First-principles data

Mg/Hf co-substituted wurtzite GaN with cation-site fractions of 8.33% Mg and 8.33% Hf, (0001) film at +2% biaxial strain, one quasi-random Ga40Mg4Hf4N48 cell
functional: GGA-PBEsol
remark: not checked against measurements
low-frequency dielectric constant for E ⊥ c, clamped cell: 11.12
c-axis static dielectric constant, strain-clamped: 13.43

gas-phase reaction Ru(acac)2(CO)2 → Ru(acac)2(CO) + CO, acac: acetylacetonato
functional: CCSD(T)//PBE0-D3(BJ)
ΔH$_{diss}$(298 K) of the bond: 166.6 kJ/mol

α-Al2O3 in R-3c, F on O's site next to Ge on Al's site, charge 0, atom: F with 3 Al at 1.79 to 2.08 Å, 1 O at 2.26 Å and 1 Ge at 2.33 Å, part of the defect
functional: r²SCAN ΔSCF
remark: such values missed their lab check, which had only other elements
ΔE$_B$(F 1s) relative to F_O (q = +1): -1.33 eV
initial-state contribution to the F 1s core-level shift relative to substitutional F on the O site in charge state +1: -1.33 eV
core-hole screening contribution to the F 1s binding-energy shift with respect to substitutional F_O with charge +1: 0.00 eV

decomposition of adsorbed SiH$_2$OH to adsorbed SiH$_2$ and adsorbed OH on the W(110) surface
functional: harmonic transition-state theory on rev-vdW-DF2
remark: this method missed its lab check on barriers
log10(k$_1$/s⁻¹), forward step, T = 200 °C: 6.1
log10(k$_1$/s⁻¹), forward step, T = 300 °C: 7.2
log10(k$_1$/s⁻¹), forward step, T = 400 °C: 7.9
log10 of the reverse rate constant in s⁻¹ at 300 °C, per site at unit coverages: 5.3

SiH3(NEt2) adsorbed on hydroxylated monoclinic ZrO2(-111), with 4.5 bridging OH per nm², coverage 0.75 per nm², intact
functional: rev-vdW-DF2//r²SCAN+rVV10
remark: not checked against measurements; a bond of the surface opens
electronic adsorption energy ΔE$_{ads}$, exothermic negative: -1.48 eV

gaseous MoOF2
functional: PBE0-D3(BJ)
energy of the broken-symmetry singlet relative to the triplet: 28.0 kJ/mol

zinc-blende indium monophosphide in No. 216, As$_{\mathrm{In}}$ center
functional: HSE06 hybrid DFT
spectral width of the emission at T = 300 K (e⁻ capture, initial q = +2): 0.30 eV

AlCl3 adsorbed on Ru(0001), with a full layer of H in fcc hollows, coverage 0.99 per nm², intact
functional: r²SCAN+rVV10
remark: not checked against measurements
adsorption energy E$_{ads}$, with ½ E(Al$_2$Cl$_6$) as the adsorbate reference: -0.03 eV

clean RuAl(110), F atom (bonded to Si, and to Al of the surface; one of 2 alike) of intact adsorbed SiF4, coverage 1.00 per nm²
functional: r²SCAN ΔSCF on r²SCAN+rVV10 geometries
remark: its lab check passed, but had no case like this; partly dissociated, with a bond stretched by over 18%; at best metastable, as a reacted form is lower
Fermi-referenced F 1s XPS binding energy calibrated to a single measured peak: 684.83 eV

gaseous RhCl2(OH), name: dichloro(hydroxo)rhodium
functional: ωB97X-D3(BJ)
remark: a ground state's spin is unsure
Rh Hirshfeld charge: 0.50 e
partial charge per Cl atom (Hirshfeld): -0.20 e
charge on the hydroxy group from Hirshfeld population analysis: -0.11 e

reaction PH$_2$(NCO)(g) → PH$_2$(g) + NCO(g)
functional: B2GP-PLYP-D3(BJ)//ωB97X-D3(BJ)
remark: not checked against measurements
bond dissociation energy (BDE) at 0 K: 3.63 eV

surface reaction Ti(CH$_3$)Cl$_3$* → Ti(CH$_2$)Cl$_3$* + H* on the Al-terminated γ-TiAl(110) surface
functional: harmonic transition-state theory on optB88-vdW//rev-vdW-DF2
remark: the same calculation in rev-vdW-DF2 missed its lab check on barriers
log10(k$_1$/s⁻¹), forward step, T = 200 °C: -0.4
log10(k$_1$/s⁻¹), forward step, T = 300 °C: 1.9
log10(k$_1$/s⁻¹), forward step, T = 400 °C: 3.6
log10 of the reverse rate constant in s⁻¹ at 300 °C, per site at unit coverages: 1.5
log10 of the reaction probability per incident gas molecule at 300 °C: 0.0

solid Al(PMe3)Cl3, molecular crystal, space group P21/m, 2 formula units per primitive cell
functional: PBE0-D4//rev-vdW-DF2
remark: the same calculation in rev-vdW-DF2 missed its lab check on differences between like compounds
magnitude of the static lattice energy (vibrations neglected): 105.2 kJ/mol
heat of sublimation at 298 K: 100.4 kJ/mol
van der Waals (D4) contribution to the static-lattice sublimation energy: 80.2 kJ/mol

one H atom captured in an O vacancy in a-InGaZnO_x (In:Ga:Zn = 1:3:6), mean over 8 sites with 1 Ga + 3 Zn around the site
functional: HSE06 hybrid DFT
remark: a learned potential made the glass; not checked against measurements
lowest single-hop barrier from metal-bound H to hydroxyl, charge state +1: 1.33 eV

amorphous SiO2 with 4.1 OH per nm², C atom (in a molecule with no bond to the surface; bonded to 2 O and C) of intact adsorbed EtCOOH, coverage 0.69 per nm²
functional: PBEsol ΔSCF on r²SCAN+rVV10 geometries
remark: its lab check passed, but had no case like this; one small patch, and a learned potential made the glass; the surface is metastable, as it has a lower form
C 1s XPS binding energy referred to the vacuum level of the surface before adsorption and calibrated to a single measured peak: 294.39 eV

RuSi in Pm-3m, Cl trapped at a vacancy of Si, Cl next to 8 Ru and 6 Si, including the vacancy's formation, Cl taken from HCl with release of H2, removed Si referred to the pure element
functional: r²SCAN+rVV10 on rescaled r²SCAN geometries
remark: not checked against measurements
energy of solution ΔE$_{sol}$ (ZPE not included): 5.01 eV
heat of solution with the ZPE correction calculated in r2SCAN: 5.00 eV

t-HfO$_2$ (001) slab in vacuum (P42/nmc, 4 cation layers), indexed on a 3.6 × 3.6 × 5.2 Å cell, bare
functional: one-shot HSE06 on r²SCAN+rVV10 orbitals and geometries
remark: not checked against measurements; it may have no barrier to the lower form; only metastable
γ$_{surf}$ (mean of both faces): 1.32 J/m²
energy above the bulk monoclinic (P21/c) polymorph: 679.8 meV per cation

splitting of Si(OH)$_2$F-OSi(OH)$_3$ (model cluster for SiO$_2$) at its Si–O bond by aqueous HF with two etchant molecules taking part, 3 further explicit waters, etchant at 1 mol/L, its parts already together, associative path
functional: ωB97M-V/SMD//B3LYP-D4
remark: this method missed its lab check
contribution of the gas-phase electronic energy to Δ‡G at T = 25 °C: -28.5 kJ/mol
implicit-solvent correction to the activation free energy at 25 °C: -4.3 kJ/mol
ΔZPVE term in ΔG‡ (25 °C): 12.0 kJ/mol
thermal enthalpy term in the activation free energy at 25 °C: -5.7 kJ/mol
-TΔS term in the Gibbs free energy barrier at 25 °C: 69.0 kJ/mol

2-atom Au cluster on the Al(111) surface, lowest heaped or upright form
functional: r²SCAN+rVV10
smallest Au-Au separation within the cluster: 2.52 angstrom
shortest interatomic distance to Al in the surface: 2.48 angstrom
total Hirshfeld spin moment of the cluster: 0.0 μ_B
cluster–support adhesion energy, E$_{adh}$ (gas-phase cluster fixed in the adsorbed geometry as reference, positive for binding): 3.50 eV

amorphous In-Ga-Zn oxide (In:Ga:Zn = 2:2:1), In atom (bonded to 6 O at 2.14 to 2.37 Å), defect-free, quenched sample 7
functional: LAK on r²SCAN geometries
remark: such values missed their lab check, which had only other elements; a learned potential made the glass
quadrupole coupling constant C_Q of ¹¹⁵In: -131 MHz

gaseous TeI⁺, triplet, cation of: tellurium monoiodide
functional: ωB97X-D3(BJ)
Te Hirshfeld charge: 0.64 e
I Hirshfeld charge: 0.36 e
integrated spin density on the Te atom (Hirshfeld partitioning): 1.56
integrated spin density on the I atom (Hirshfeld partitioning): 0.44

InGaZnO$_4$ (indium gallium zinc oxide) in No. 10, N$_{\mathrm{i}}$ center, Ga and Zn ordered in rows, charge +2, spin 1/2, about Cs symmetry, nucleus: In with 6 O at 2.11 to 2.23 Å, 4.46 Å from the atom with the most spin, mean of 2 alike
functional: PBEsol on HSE06 geometries
Voronoi atomic spin population ρ: 0.001 electrons

gaseous c-C4H7F, name: fluorocyclobutane
functional: ωB97X-D3(BJ)
F Hirshfeld charge: -0.12 e
Hirshfeld group charge of CH: 0.08 e
algebraically smallest Hirshfeld charge of an individual CH$_2$ moiety: 0.01 e
highest net charge on an individual CH$_2$ group from Hirshfeld population analysis: 0.02 e

MgO in Fm-3m, in shear on (001) along [100], other stresses relaxed
functional: RPBE
remark: the same calculation in r2SCAN missed its lab check
theoretical strength in shear τ$_{th}$ (first local maximum of the Cauchy stress): 23.2 GPa

SiH$_2$SiH$_2$ adsorbed on Si-terminated t-MoSi$_2$(112)
functional: r²SCAN+rVV10//rev-vdW-DF2
remark: the same calculation in rev-vdW-DF2 missed its lab check; some starts fell apart, so it may be short-lived
formation energy with SiH$_4$(g) and H$_2$(g) as reference states: -1.10 eV

perovskite CaTiO$_3$ with 1 Ti replaced by Sc and 1 O by F in a supercell of 8 formula units, lowest arrangement found, stress-free, space group P1
functional: r²SCAN+rVV10
remark: not checked against measurements
relative contribution of O orbitals to the VB edge: 0.94
Ti weight at the conduction band minimum (CBM): 0.95

oxidation of the In–As bond in the InAs cluster model In(OH)$_2$(H$_2$O)-AsH$_2$ by H$_2$O$_2$ in aqueous solution, 3 further explicit waters, etchant at 1 mol/L, an alternative to the lowest path found, multistep oxidation
functional: LC-ωPBE-D3(BJ)/SMD//B3LYP-D4
remark: this method missed its lab check; the metal has fewer neighbors than in many solids, so may react far more easily than its film; the metal may hold too few waters; ωB97M-V's barriers on metals are below measured ones
activation free energy at 25 °C (largest rise from the reactants or any earlier minimum): 146.6 kJ/mol

alpha-AlF$_3$ (01$\bar{1}$2), 5-fold coordinated site, reaction Al(NMe2)3* → Al vacancy + Al(NMe2)3(g) at a top Al atom (originally bonded to 5 F), 1.92 nm² cell
functional: rev-vdW-DF2//r²SCAN+rVV10
remark: not checked against measurements; a state may be metastable
desorption energy of the etching product: 3.75 eV

W(NtBu)2(NMe2)2 adsorbed on β-Si3N4(0001) with 6.0 OH and 6.0 NH per nm², coverage 0.67 per nm², intact
functional: r²SCAN+rVV10
remark: the surface is metastable, as it has a lower form
shortest H···N hydrogen-bond distance (surface O-H donor): 1.64 angstrom
largest W-N bond length change, adsorbed minus free molecule: 0.065 angstrom
largest C-N bond length change, adsorbed minus free molecule: 0.019 angstrom
largest C-H bond length change, adsorbed minus free molecule: 0.010 angstrom

gaseous BMe2(NSi2H6)⁻, doublet, anion of: (disilylamino)dimethylborane
functional: ωB97X-D3(BJ)
remark: the ion is at best metastable
zero-point vibrational energy: 3.591 eV

amorphous multicomponent oxide with In, Ga and Zn cations in a mole ratio of 4:2:3, In atom (bonded to 5 O; 3.70 Å from the defect) at interstitial H (charge -1; as a hydroxyl; nearest metals Ga at 2.3 Å, Zn at 2.5 Å, Zn at 2.5 Å, Zn at 2.5 Å and Ga at 2.6 Å)
functional: HSE06 on r²SCAN geometries
remark: such values missed their lab check, which had only other elements; a learned potential made the glass; it may ionize in a larger cell; metals trap two of the electrons, and in HSE06 such forms are almost never as stable as charge +1
quadrupole coupling constant C_Q of ¹¹⁵In: -246 MHz

β-MgPd3 in Pm-3m
functional: LAK
remark: not checked against measurements
ballistic conductance per unit area across the (001) plane: 0.832 ×10¹⁵ S/m²
ballistic conductance per unit area across the (110) plane: 0.884 ×10¹⁵ S/m²
ballistic conductance per unit area across the (111) plane: 0.886 ×10¹⁵ S/m²
orientation-averaged ballistic conductance per unit area: 0.869 ×10¹⁵ S/m²